First-principles data

| formula | symmetry | system | method | remark | result |
|---|---|---|---|---|---|
| (CH₃)₃CN* → CH₃C(CH₂)(CH₃)N* + H* on W(110) | - | - | harmonic transition-state theory on RPBE//rev-vdW-DF2 | - | log10(kf/s⁻¹) at 200 °C 3.8; log10(kf/s⁻¹) at 300 °C 5.3; log10(kf/s⁻¹) at 400 °C 6.4; log10 of the reverse rate coefficient in s⁻¹ per surface site at 300 °C, for unit coverages of the reacting species 3.9 |
| Mo(110) at a terrace loading of 0.9 Cl/nm² | - | etch step *MoO2Cl + *Cl → MoO2Cl2(g) (the Mo is an adatom, and takes Cl from the terrace), 1.12 nm² surface cell | transition-state theory on RPBE//r2SCAN+rVV10 | not checked against measurements; a higher saddle may lie on the way; the products lie above the transition state | lg(k/s⁻¹) for passage over the barrier at 25 °C 0.2; lg(k/s⁻¹) for passage over the barrier at 250 °C 5.7; lg(k/s⁻¹) for passage over the barrier at 600 °C 8.6 |
| amorphous In-Zn oxide (In:Zn = 1:2) | - | H that isn't a hydroxyl's at an O vacancy holding one H (charge 0; with one electron trapped on metals) | HSE06 on r2SCAN geometries | not checked against measurements; a learned potential made the glass; such forms are almost never the stable ones; most sites may ionize in a larger cell | site-averaged isotropic hyperfine constant of ¹H (5 sites) 12 MHz; minimum isotropic ¹H hyperfine coupling constant over 5 sites 7 MHz; maximum isotropic ¹H hyperfine coupling constant over 5 sites 25 MHz; spread (1 s.d.) of the isotropic hyperfine constant a_iso of ¹H among 5 sites 7.00 MHz |
| monoclinic (P21/c) ZrO2 with Ca on 3.12% of the cation sites and compensating vacancies on 1.56% of the O sites | - | stress-free, one quasi-random Zr31CaO63 cell | DFT-LDA | - | ⟨ε^S⟩, static relative permittivity 19.2; smallest principal value of εr^S (static) 15.9; intermediate principal low-frequency dielectric constant at constant strain, ionic plus electronic 20.1; largest principal static dielectric constant at fixed strain 21.7 |
| 3-layer stack of GaS in AbbA BccB CbbC stacking | - | stacking sequence read from the bottom up, capital letters denote anions | HSE06 on r2SCAN+rVV10 geometries | not checked against measurements | valence band edge position EV relative to E_vac above the slab (at 0.12 of the path from Γ to M) -6.357 eV; VBM weight on layer 1 from the bottom 25 %; VBM weight on layer 2 from the bottom 52 %; VBM weight on layer 3 from the bottom 24 %; E_CBM(M) − E_vac (top side) -3.712 eV; fraction of the CBM probability density in layer 1 from the bottom 15 % |
| OH-terminated amorphous Al₂O₃ (7.2 OH nm⁻²) | - | Cl atom (bonded to Al of the surface) of reacted SiHCl3 (split into Cl2H2OSi (with OH from the slab, with no bond to the surface) and Cl (on Al)), θ = 0.90 nm⁻² | r2SCAN ΔSCF on r2SCAN+rVV10 geometries | not checked against measurements; one small patch, and a learned potential made the glass; the surface is metastable, as it has a lower form; other products may be lower | Cl 2p3/2 BE shift (reference: Cl attached to Si in SiHCl₃ vapor) -3.19 eV; initial-state contribution to the Cl 2p3/2 core-level shift relative to Cl bonded to Si in gas-phase SiHCl₃ -2.28 eV; electronic relaxation part of the chlorine 2p3/2 XPS shift, referenced to Cl attached to Si in SiHCl₃ vapour -0.91 eV |
| gas-phase conversion of AlH(CH₃)₂ to Al(SiHCl₂)(CH₃)₂ via silylation by SiH₂Cl₂ with release of H₂ | - | - | ωB97M-V//ωB97X-D3(BJ) | - | Eckart tunnelling factor κ at 100 °C for the highest TS 2.8; Eckart tunnelling factor κ at 200 °C for the highest TS 1.8; Eckart tunnelling factor κ at 300 °C for the highest TS 1.5; Eckart tunnelling factor κ at 400 °C for the highest TS 1.3 |
| diamond cubic Si | Fd-3m | Mn on Si's site, charge +1, spin 1, about Td symmetry, nucleus: Si with 4 Si at 2.36 Å, 7.69 Å from the atom with the most spin, mean of 12 alike | HSE06 hybrid DFT | may be spin-contaminated; the isotropic part lacks core polarization | eigenvalue of A(²⁹Si) closest to zero 0.40 MHz; ²⁹Si hyperfine parameter A2 (principal values ordered by magnitude) 0.48 MHz; largest-magnitude principal value of the ²⁹Si hyperfine tensor 2.80 MHz |